Calculated properties

[r2SCAN+rVV10] rutile TiO₂, (110) film strained 50% of the way to the lattice of RhO2, space group Ima2 (remark: not checked against measurements): strain energy relative to the unstrained cell = 20.4 meV per formula unit, average in-plane normal stress (positive in tension) = 2.9 GPa, in-plane strain ε∥ applied via the basal lattice parameter (> 0 for tension) = -1.22 %, in-plane lattice-mismatch strain via c (negative if compressive) = 2.28 %
[PBEsol] Sr₄Ti₃O₁₀ member of the Ruddlesden-Popper homologous series, (001) film at +3% biaxial strain, space group Aea2 (remark: not checked against measurements; the Ruddlesden-Popper cell can't hold tilts that may lower it): strain energy relative to the unstrained cell = 243.5 meV per formula unit, average in-plane normal stress (positive in tension) = 5.2 GPa
[r2SCAN+rVV10] perovskite CaTiO3, (001) film at 0% biaxial strain, space group Pnma (remark: not checked against measurements): strain energy relative to the unstrained cell = 0.0 meV per formula unit, average in-plane normal stress (positive in tension) = 0.2 GPa
[LDA] Ba-alloyed SrTiO₃ perovskite with 4 Ba on the Sr sublattice per 8 formula units, one quasi-random cell, (001) film at +2% biaxial strain, space group Ama2 (remark: not checked against measurements; for one orientation of the dopants): strain energy relative to the unstrained cell = 34.0 meV per formula unit, average in-plane normal stress (positive in tension) = 4.3 GPa